ωB97X-D3(BJ) predicts that gaseous CrOCl⁻ (quintet, anion of: chlorooxochromium) has a harmonic vibrational frequency of mode 1 of 3 (ascending order) of 119 cm⁻¹, a harmonic vibrational frequency of mode 2 of 3 (ascending order) of 329 cm⁻¹ and a harmonic vibrational frequency of mode 3 of 3 (ascending order) of 873 cm⁻¹.
rev-vdW-DF2 predicts that H loss from adsorbed SiH2Cl2 to give SiHCl2* and H* on the Ni/Si termination of NiSi(111) in the presence of preadsorbed Si (2.6 atoms nm⁻²) (surface cell area 1.16 nm²) (remark: not checked against measurements) has a ΔE of reaction with adsorbates at infinite separation of -0.69 eV.
DFT (PBEsol) predicts that a single Cu adatom on the Pd(100) surface has an energy change for site exchange with a surface atom of 0.215 eV.
HSE06 on r²SCAN geometries gives a Ga atom (bonded to 4 O; 3.54 Å from the defect) at interstitial H (charge +1; as a hydroxyl; nearest metals Ga at 2.4 Å, In at 2.6 Å, Ga at 2.9 Å, In at 3.0 Å and In at 3.2 Å) in amorphous In-Ga oxide (In:Ga = 1:1) (remark: such values missed their lab check; a learned potential made the glass) a C_Q (e²qQ/h) of ⁷¹Ga of -12.3 MHz.
r²SCAN+rVV10 gives a C atom (in C12H31MoN4; bonded to 3 H and C; one of 6 alike) of reacted Mo(NtBu)2(NMe2)2 (turned into C12H31MoN4 (with H from the slab, on O)) on a-SiO2 (4.1 OH/nm²) (0.34 nm⁻² coverage) (remark: one small patch, and a learned potential made the glass; the surface is metastable, as it has a lower form; other products may be lower) a r(C-H) of 1.09 Å, a C–C bond length of 1.53 Å and a vertical offset Δz from the highest non-H atom of the pre-adsorption surface of 4.1 Å.
HSEsol predicts that lithium on the beryllium site in wurtzite beryllium oxide (minimum-energy configuration at every charge state) (remark: not checked against measurements) has an acceptor ionization energy (0/−1) of 0.83 eV, a shift per unit pressure of the (0/-1) defect level measured from the valence band edge, ET − EV of -2 meV/GPa and a pressure dependence of the (0/-1) level depth below EC, d(EC − ET)/dP of 52 meV/GPa.
transition-state theory on optB88-vdW//r²SCAN+rVV10 predicts that HfCl4 adsorbed on a full inhibitor layer of butylphosphonic acid (bound by BuPO3H2 + H* → PC4H10O3* + H2; 5.1 per nm²) on Si(100)-(2×1), with one H on each dimer atom (1.18 nm² cell) (remark: not checked against measurements; with estimated vibrations) has an Arrhenius activation energy for molecular desorption (250 °C) of 0.56 eV, a log10(k_des/s⁻¹) for molecular desorption at 150 °C of 9.7, a log10(k_des/s⁻¹) for molecular desorption at 250 °C of 11.0 and a log10(k_des/s⁻¹) for molecular desorption at 350 °C of 11.9.
r2SCAN meta-GGA gives an O atom (bonded to 2 In, 1 Ga and 1 Zn; 2.78 Å from the defect) at an O vacancy holding one H (charge +1; as H on metal; the missing O was bonded to 1 In, 1 Ga and 2 Zn; nearest metals Zn at 1.6 Å, In at 2.0 Å, Ga at 2.5 Å, Zn at 3.1 Å and Zn at 3.3 Å) in amorphous indium gallium zinc oxide with an atomic ratio of In:Ga:Zn = 1:1:2 (remark: not checked against measurements; a learned potential made the glass; includes a lasting rearrangement of the glass; without the cell's charged background, about 0.2 eV higher per unit of positive charge; with the core hole its sign may differ) an initial-state ΔBE(O 1s) vs. the O mean in the defect-free film of -0.13 eV and an O 1s binding energy shift without final-state effects, relative to the same atom in the absence of the defect of 0.19 eV.
r2SCAN meta-GGA predicts that erbium on the aluminum site in AlN (aluminum nitride) (uncharged) has an erbium–nitrogen distance for the 3 closest nitrogen neighbors of 2.13 Å, a stretching force constant between erbium and each of its 3 nearest nitrogen atoms of 12.5 eV/Å², a distance between Er and its 4th closest N neighbour of 2.17 Å and a spring constant along the line from erbium to the 4th closest nitrogen atom of 10.0 eV/Å².
transition-state theory on r²SCAN+rVV10 with PBEsol's prefactor predicts that an individual Cu adatom at the Pt(111) B-step with triangular microfacets (remark: this method missed its lab check on barriers; the slab's magnetism may be an artefact; the prefactor is assumed, and may be tenfold off) has an interlayer mass-transport rate per path, exchange mechanism, downward, at 25 °C of 0.18 s⁻¹, an interlayer mass-transport rate per path, exchange mechanism, downward, at 100 °C of 78 s⁻¹, an interlayer mass-transport rate per path, exchange mechanism, downward, at 250 °C of 80000 s⁻¹ and an interlayer mass-transport rate per path, exchange mechanism, downward, at 400 °C of 3.7e+06 s⁻¹.
HISS predicts that F_i in a-In-Ga-Zn-O (In:Ga:Zn = 5:1:3) (at a site where it rests at charge -1 as a fluoride ion, with F bonded to Ga at 2.01 Å, In at 2.24 Å, Zn at 2.44 Å, Fermi level at the conduction band minimum, against ½F2) (remark: a learned potential made the glass; not checked against measurements; one site in one model) has an energy of formation for charge state -1 of -3.67 eV.
rev-vdW-DF2 gives Mo(cyclo[CCHCHCHCHCH]) adsorbed on Mo(321) a net Bader charge of the adsorbate of -1.11 e, a ΔWF on adsorption, 1.11 nm² per adsorbate of -0.37 eV and a highest harmonic wavenumber of the adsorbate of 3064 cm⁻¹.
harmonic transition-state theory on RPBE//rev-vdW-DF2 predicts that the reaction CH3CH(CH3)C(CH3)CH3* → CH3C(CH3)C(CH3)CH3* + H* on Ru(10-15) has a log10 of the forward rate coefficient in s⁻¹ at 200 °C of 13.0, a log10 of the forward rate coefficient in s⁻¹ at 300 °C of 13.1, a log10 of the forward rate coefficient in s⁻¹ at 400 °C of 13.1 and a common logarithm of the rate constant of the back reaction in s⁻¹ per site, at 300 °C and unit coverages of 6.4.
ωB97M-V//ωB97X-D3(BJ) gives the polar dissociation of an isolated InH2I molecule to InH2⁺ and I⁻ by electron impact (remark: not checked against measurements) a thermochemical threshold at 0 K of 6.73 eV.
DFT (PBEsol) gives perovskite SrTiO3 with 1 Ba for Sr in 4 formula units ((001) film at +1% biaxial strain, space group Pmm2, pseudocubic axes a ≤ b) (remark: the same calculation in r2SCAN+rVV10 missed its lab check; for one orientation of the dopants; the cell is polar, so this may be a frozen ferroelectric's response; its symmetry isn't settled; r2SCAN+rVV10 missed a lab check of how strain shifts anatase's soft mode; omits the quantum motion that keeps real SrTiO3 non-polar) a soft-mode frequency (E ∥ a) of 94 cm⁻¹, a soft-mode wavenumber along b of 94 cm⁻¹, a frequency of the soft mode polarized along c of 91 cm⁻¹, a soft-mode fraction of the ionic dielectric constant along a of 0.10, a soft-mode fraction of the ionic dielectric constant along b of 0.10 and a ratio of the soft-mode dielectric strength to the ionic permittivity along c of 0.54.
r2SCAN meta-GGA predicts that Se-substituted InP (F-43m, 3.12% Se occupancy on the P site, 6.1×10²⁰ cm⁻³) (periodic doping, neutral charge state, lattice vectors held at pristine r2SCAN+rVV10 values, SOC off) (remark: not checked against measurements) has a number of free electrons per dopant atom of 1.